Computed values

| compound | space group | system | method | electron affinity [eV] |
|---|---|---|---|---|
| NaLiO$_2$ | P6$_3$/mmc | (11$\bar{2}$0) facet, 4.9 Å thick film | HISS | 0.89 |